Calculated properties

InGaSTe (P-3m1), sheet, 2 ML
functional: r2SCAN+rVV10
electron affinity: 4.5 eV

(11-20) In3GaPAs3 surface (P3m1), 8.4 Å slab
functional: HSE06 hybrid DFT
electron affinity: 3.7 eV

Mo3S2Se4, As atom occupying a S lattice site (As_S) (site 2 of 2) in a sheet, with 16.7% arsenic
functional: r2SCAN+rVV10
remark: doubtful
electron affinity: 5.4 eV

MgAs2, (001) film, thickness ~8 Å, Sb replacing the outermost As atoms
functional: r2SCAN meta-GGA
electron affinity: 3.3 eV

HgPF6Br (P1), sheet, layer number N = 1
functional: r2SCAN+D3(BJ)
remark: doubtful
electron affinity: 7.2 eV

WMoS3Se (Pmc2_1), sheet, 2 ML
functional: r2SCAN+D3(BJ)
remark: doubtful
electron affinity: 4.6 eV

WMo3Se4Te4, sheet
functional: r2SCAN meta-GGA
remark: doubtful
electron affinity: 4.3 eV

LiH2N, sheet
functional: DFT-LDA
electron affinity: 1.7 eV

1T-hafnium diselenide, sheet, 4 ML
functional: rev-vdW-DF2
electron affinity: 5.3 eV

(100) Cs2PbF2Cl2 surface (I4/mmm), 4.9 Å slab
functional: DFT (PBEsol)
electron affinity: 1.2 eV

Mg2Pb3S4Se (R-3m), (11-20) surface, 6.0 Å film
functional: HSE06 hybrid DFT
electron affinity: 4.2 eV

(010) Ca2PF surface (Pmmn), 8.5 Å slab
functional: HSE06 hybrid DFT
electron affinity: 1.6 eV

(010) In5N2AsSb2 surface (Cm), 4.0 Å slab
functional: DFT (PBEsol)
electron affinity: 3.7 eV

(11-20) LaTlSeTe surface (R3m), 4.5 Å slab
functional: MVS
electron affinity: 2.6 eV

(010) MgZn3O4 surface (P2_1/m), 6.0 Å slab
functional: r2SCAN+D3(BJ)
electron affinity: 4.1 eV

(001) CaBi2O4 surface (C2/m), 12.2 Å slab
functional: HSE06 hybrid DFT
electron affinity: 3.0 eV

(100) CsBr2 surface (I4/mmm), 12.2 Å slab
functional: HSE06 hybrid DFT
electron affinity: 3.3 eV

Rb3HCl2, (11-20) film, roughly 9 Å in thickness, a {110} face of the cubic parent, outermost rubidium substituted with thallium
functional: HSEsol
electron affinity: 1.0 eV

(010) In2PSb surface (Cm), 8.8 Å slab
functional: DFT-LDA
electron affinity: 3.9 eV

(010) Al5P3As2 surface (Cm), 7.8 Å slab
functional: r2SCAN meta-GGA
electron affinity: 4.2 eV

(100) Li2TlAsS4 surface (I-42m), 9.9 Å slab
functional: HSE12+SOC
electron affinity: 3.7 eV

YMoO3 (Pnma), (100) surface, 8.8 Å film
functional: HSE12s
remark: not the ground state
electron affinity: 2.6 eV

(110) double perovskite Ba2CaTeO6 surface, 11.8 Å slab
functional: r2SCAN meta-GGA
electron affinity: 2.5 eV

InSeF (C2/m), sheet, 2 ML
functional: DFT-LDA
electron affinity: 4.9 eV